{"compound": "the aqueous cleavage of the In-N bond of In(NH2)2(NH3)-NHIn(NH2)2(NH3) (a cluster model of InN) by HCl", "system": "3 further explicit waters, etchant at 1 mol/L, its parts already together, a path on which the metal first binds the new group", "method": "r²SCAN-D4/SMD//B3LYP-D4", "remark": "this method missed its lab check; includes the metal's uptake of water; the metal may hold too few waters; forms with a further bridge, which can be much lower, were left out", "free energy of the pre-reaction complex with respect to the isolated reactants at 25 °C [kJ mol⁻¹]": -295.3, "relative Gibbs energy of TS1 (In-Cl formation, 25 °C, separated reactants taken as zero) [kJ mol⁻¹]": -275.0, "Gibbs free energy of the intermediate (bond intact, new non-water ligand on the metal) relative to the separated reactants at 25 °C [kJ mol⁻¹]": -284.8, "ΔG‡(TS2) with respect to the separated reactants for In–N bond scission at 25 °C [kJ mol⁻¹]": -235.2, "G_rel of the product complex (25 °C, reference: infinitely separated reactants) [kJ mol⁻¹]": -260.6}
{"compound": "the aqueous cleavage of the Ge-Si bond of Ge(SiH3)2(OH)-SiH3 (a cluster model of SiGe) by OH⁻ with N(CH3)4⁺", "system": "3 further explicit waters, etchant at 1 mol/L, its parts already together, associative path", "method": "ωB97M-V/C-PCM//B3LYP-D4", "remark": "this method missed its lab check", "free energy of the pre-reaction complex with respect to the isolated reactants at 25 °C [kJ mol⁻¹]": 6.5, "Gibbs free energy of the first transition state (Ge-O bond formation and H transfer) relative to the separated reactants at 25 °C [kJ mol⁻¹]": 28.8, "Gibbs free energy at 25 °C of adduct intermediate Int1 referenced to the infinitely separated reactants [kJ mol⁻¹]": 17.1, "Gibbs free energy of the second intermediate (bond cleaved, new group on the central atom) relative to the separated reactants at 25 °C [kJ mol⁻¹]": 58.4, "Gibbs free energy of TS3 (H transfer) relative to the separated reactants at 25 °C [kJ mol⁻¹]": 82.1, "G_rel of the product complex (25 °C, reference: infinitely separated reactants) [kJ mol⁻¹]": -6.8}